First-principles data

La2NiZnSb4 in P-4m2 by PET-OMat-S (machine-learned potential) → volume 25.1 Å³ per atom
C2Si in P3m1, biaxial ε_∥ = -3.6%, (0001) plane by PBE → lattice constant a 2.836 Å, lattice constant c 7.269 Å, density 3.419 g/cm³, mean distance to the nearest neighbour 1.694 Å, shortest distance from Si to its first shell of neighbours 1.787 Å, longest distance from Si to its first shell of neighbours 1.897 Å